Calculated properties

hybrid DFT (HSE06) gives Mo$_{2}$IrSi$_{3}$ [No. 123] (+3% (110) biaxial strain) (remark: without LO-TO splitting) a highest zone-center phonon of 367 cm-1. MACE-MPA-0 (machine-learned potential) gives HfSn3Zr4O2 [Fmmm] (remark: without LO-TO splitting) a highest zone-center phonon of 515 cm-1. PET-OMAD-S (machine-learned potential) predicts that BaAuSi [No. 51] (remark: without LO-TO splitting) has a highest zone-center phonon of 394 cm-1. PET-MAD-S 1.6 (machine-learned potential) gives Ti$_{3}$NbCN$_{3}$ [No. 160] (remark: without LO-TO splitting) a highest zone-center phonon of 620 cm-1. PET-MAD-S 1.6 (machine-learned potential) gives Sn$_{2}$Si$_{3}$C$_{3}$ [No. 6] (+1% (100) biaxial strain) (remark: without LO-TO splitting) a highest zone-center phonon of 1067 cm-1. MACE-MPA-0 (machine-learned potential) predicts that WAlO$_{4}$ [No. 65] (+3.6% biaxial strain in (010), no Poisson relaxation) (remark: doubtful: it relaxed to a cell whose proportions differ from the given one's by over 8%; without LO-TO splitting) has a highest zone-center phonon of 660 cm-1. PET-OMAD-S+D3(BJ) (machine-learned potential) gives Cs2PbClBr5 [I4mm] (remark: without LO-TO splitting) a highest zone-center phonon of 234 cm-1. MACE-MPA-0 (machine-learned potential) gives Sr$_{2}$PtCo$_{3}$ [No. 166] (remark: without LO-TO splitting) a highest zone-center phonon of 167 cm-1. MACE-MPA-0 (machine-learned potential) gives Ag$_{2}$SnSb [No. 225] (remark: without LO-TO splitting) a highest zone-center phonon of 65 cm-1. r2SCAN+D3(BJ) gives CuAlSe$_{2}$ [No. 160] (remark: without LO-TO splitting) a highest zone-center phonon of 438 cm-1. PET-OMAD-S (machine-learned potential) predicts that Si$_{2}$GeSn [No. 8] (remark: without LO-TO splitting) has a highest zone-center phonon of 425 cm-1. PET-OMat-S (machine-learned potential) predicts that In$_{4}$GaAsSb$_{4}$ [No. 160] (P = 1.5 GPa) (remark: without LO-TO splitting) has a highest zone-center phonon of 205 cm-1.